Measurements on unstrained Fe0.5Ni0.5 (alloy, Fm-3m) find an ordered moment of 2.54 μB (single crystal, for Fe, 300 K, disordered, neutron scattering). PBE gives FeNi [R$\bar{3}$m] (-2% uniaxial strain along [11-20]) a density of states within about 0.2 eV of the Fermi level of 0.918 states/eV per atom, a mean Fermi velocity of 3.430 10⁵ m/s, a spin polarisation near the Fermi level of -40.71 % and a largest spin moment on one atom of 2.376 μB.

r2SCAN predicts that LuScMn2O6 [P-3m1] has a density of states within about 0.2 eV of the Fermi level of 0.068 states/eV per atom, a spin polarisation near the Fermi level of 99.99 % and a largest spin moment on one atom of 3.723 μB.

PBE gives B2 AgSc a density of states within about 0.2 eV of the Fermi level of 0.842 states/eV per atom and a mean Fermi velocity of 4.427 10⁵ m/s.

r2SCAN gives body-centered cubic Ru a density of states within about 0.2 eV of the Fermi level of 1.839 states/eV per atom and a mean Fermi velocity of 3.923 10⁵ m/s.

PBE gives Cd5S4Se [C2/m] (remark: doubtful) a density of states within about 0.2 eV of the Fermi level of 0.057 states/eV per atom.

PBE predicts that Ni$_{2}$Ru$_{3}$ [Immm] has a density of states within about 0.2 eV of the Fermi level of 1.404 states/eV per atom.

PBEsol gives In$_{2}$PSb [R3m] (at 8 GPa) a density of states within about 0.2 eV of the Fermi level of 0.035 states/eV per atom.

r2SCAN gives SiSn [Pm$\bar{3}$m] a density of states within about 0.2 eV of the Fermi level of 0.515 states/eV per atom, a mean Fermi velocity of 14.69 10⁵ m/s and an energy relative to the C222 structure of 244.7 meV/atom.